DFT results

Task: estimate the DFT (r2SCAN) result for trigonal ZnCuO2 [P3m1, #156] (remark: without LO-TO splitting).
Answer: highest phonon wavenumber at q = 0 (without LO–TO splitting) 489 cm^-1

Q: What does PBE+D3(BJ) give for trigonal Al4Te2SeS [P3m1, #156]?
A: The effective mass of electrons is 0.54 m0.

Task: estimate the DFT-PBE result for cubic AlZnPd [F-43m, #216] (remark: without LO-TO splitting).
Answer: highest phonon wavenumber at q = 0 (without LO–TO splitting) 232 cm^-1

Q: What does MACE-MPA-0 (machine-learned potential) give for tetragonal NbHfSr2O6 [P4/mmm, #123]?
A: The lowest zone-center optical phonon frequency (negative if imaginary) is -121.0 cm^-1.

Q: What does CHGNet 0.3.0 (machine-learned potential) give for cubic Cd3Pd [Pm-3m, #221]?
A: The volume per atom is 19.3 Å3/atom.

Q: What does PBE+U give for triclinic VCuCa2F10 [P-1, #2]?
A: The volume per atom is 16.0 Å3/atom.

Task: estimate the PET-OMat-S (machine-learned potential) result for tetragonal PbSi4C5 [I-4m2, #119].
Answer: bulk modulus 177 GPa

Q: What does DFT-PBEsol give for SiGeO4 [I41md] (+1% uniaxial strain along [001])?
A: The computed energy gap is 2.91 eV.

Task: estimate the DFT-PBEsol result for cubic HfPbO3 (Pmmm prior to relaxation).
Answer: total-energy difference E − E_Pm-3m 0.00 meV/atom

Task: estimate the SevenNet-0 (machine-learned potential) result for tetragonal GaIn2Cu3Se6 [P-4m2, #115] ((001) biaxial strain, ε = +0.5%).
Answer: volume per atom 24.5 Å3/atom

Task: estimate the r²SCAN+D3(BJ) result for monoclinic Ga3InSe4 [Cm, #8] (+1.6% (100) biaxial strain, out-of-plane dimension fixed).
Answer: computed energy gap 0.86 eV

Q: What does DFT-PBE give for monoclinic NiCoHfSi2 [C2, #5]?
A: The ρ_calc is 8.672 g/cm^3, the average distance from each atom to its closest neighbor is 2.371 Å, the lattice constant a is 5.283 Å, the b-axis length is 15.82 Å, the unit cell dimension c is 5.516 Å and the interaxial angle β in the conventional cell is 118.6 deg.